First-principles data

Compound & Space group & System & Theory & Remark & Result & expt. \\
\hline
ScFeCl6 & R3 & sheet, 2 layers & HSEsol & - & calculated band gap 3.04 eV & - \\
CrOCl & - & 2D sheet & HSE06 & - & calculated widest gap near the Fermi level 3.418 eV; calculated gap between filled and empty levels 3.418 eV; largest spin moment on one atom 2.917 μB & - \\
(110) GeSiO$_{4}$ surface & I4$_{1}$md, tetragonal & 4.3 Å slab & MACE-MPA-0 (machine-learned potential) & - & surface energy 0.85 J/m² & - \\
Hf$_{4}$AgZnAl$_{6}$ & C2/m, monoclinic & - & PBE & - & volume 17.4 Å³ per atom & - \\
hawleyite (CdS) & - & (110) face, 8.4 Å slab & vdW-DF-cx & - & electron affinity 4.50 eV & CdS (P63mc): electron affinity = 4.5 eV (n-type) \\
(11$\bar{2}$0) InGaNAs surface & R3m, rhombohedral & 5.6 Å slab & r2SCAN & doubtful: it includes the strain energy of another functional's geometry & surface energy 0.24 J/m² & - \\
MgNiH2 & P4/mmm & neutral H vacancy, under +1% of biaxial strain in the (001) plane (on the ordered crystal's own axes), 32-atom cell, from the pure elements & vdW-DF-cx & doubtful: it includes the strain energy of another functional's geometry & formation energy 0.24 eV & - \\
(11$\bar{2}$0) BeCdSSe surface & R3m, rhombohedral & 3.9 Å slab & PBE+D3(BJ) & - & ionization energy 6.20 eV & - \\
(111) Ru$_{2}$P surface & Fm$\bar{3}$m, cubic & 15.8 Å slab & MACE-MPA-0 (machine-learned potential) & - & surface energy 1.67 J/m² & - \\
CdZnS2 & R3m & - & WC & - & calculated smallest direct gap 1.316 eV & - \\
Ni & - & (0001) surface slab, t ≈ 12 Å, outermost Ni atoms replaced with Co & LDA & - & density of states within about 0.2 eV of the Fermi level 1.468 states/eV per atom; spin polarisation near the Fermi level -77.01 %; largest spin moment on one atom 1.718 μB & - \\
(110) RuNiAl$_{2}$ surface & P4/mmm, tetragonal & 8.4 Å slab & PBE & - & density of states within about 0.2 eV of the Fermi level 0.536 states/eV per atom & - \\
(010) Zn$_{3}$S$_{2}$Se surface & Imm2, orthorhombic & 5.8 Å slab & HSE06@PBE & - & calculated band gap 3.09 eV & - \\
WMo2 & Fmmm & (001) surface, 13.3 Å film & PBEsol & - & work function 4.66 eV & - \\
Ti2HfCN2 & Immm & (010) surface, 6.6 Å film & r2SCAN & - & surface energy 1.54 J/m² & - \\
BiSb$_{3}$Se$_{2}$Te$_{4}$ & Cm, monoclinic & 2D sheet, 1-layer slab & r2SCAN+D4 & - & ionization energy 5.11 eV & - \\